First-principles data

We ran HSE06 on the (110) surface of In7AlSb8 (F-43m) (ending in In3AlSb4 over In4Sb4, from the bulk band edges) and found that its VBM depth below vacuum is 4.89 eV.
We ran HSE06 on the (010) surface of Pr(SO4)Cl (P21/c) (ending in Pr over O, from the bulk band edges) (remark: 4f levels left out) and found that its VBM depth below vacuum is 7.31 eV.
We ran HSE06 on the (1 0 0) surface plane of V4SiSe4S4 (F-43m) (outermost layer 2 Se, subsurface 2 S, from the bulk band edges) and found that its VBM depth below vacuum is 5.92 eV.
We ran r²SCAN+rVV10 on the (1 1 0) surface plane of C24H20BNa (I-42m) (outermost layer H, subsurface C, from the bulk band edges) and found that its VBM depth below vacuum is 5.50 eV.
When the (1 0 -1) surface plane of Sr5CaTe6 (C2/m) (outermost layer Sr5CaTe6, subsurface Sr5CaTe6, from the bulk band edges) is calculated with r²SCAN+rVV10, the VBM depth below vacuum is 4.68 eV.
When the (001) surface of Zn2TeSe (I-42d) (ending in half a plane of Zn over TeSe, from the bulk band edges) is calculated with r²SCAN+rVV10, the VBM depth below vacuum is 5.35 eV.
We ran r2SCAN on the (2 0 -1) surface plane of Y4N2Te2Se (C2/m) (outermost layer half a plane of Se, subsurface YTe, from the bulk band edges) and found that its VBM depth below vacuum is 4.79 eV.
When the (1 0 0) surface plane of triclinic CuWO4 (outermost layer half a plane of Cu, subsurface 2 O, 2 O, W, W, 2 O, 2 O and 2 Cu, from the bulk band edges) is calculated with r2SCAN, the VBM depth below vacuum is 6.76 eV.